crystal	system	functional	nearest Ru neighbour distance from the Zn solute [Å]	net Bader charge of the Zn solute [e]	Voronoi atomic volume of segregated Zn [Å³]
Zn solute at the (11-21)[1-100] symmetrical tilt grain boundary in hcp Ru	most stable site, one solute atom per 0.84 nm²	r2SCAN	2.54	0.30	13.9